Computed values

a free-standing (001) film of 6 cation layers cut from polar orthorhombic (Pca21) Hf0.5Zr0.5O2, polar axis c, Hf and Zr in alternate planes, with 4 H2O taken up on each face and 1 × (H⁺ taken off on the positive face and H⁺ added on the negative face) per 26 Å² cell; LDA on r2SCAN+rVV10 geometries (remark: not checked against measurements; some molecules are loosely bound and turn easily; sensitive to the arrangement of H); vacuum level at the polarization's positive face minus that at its negative face: -0.17 eV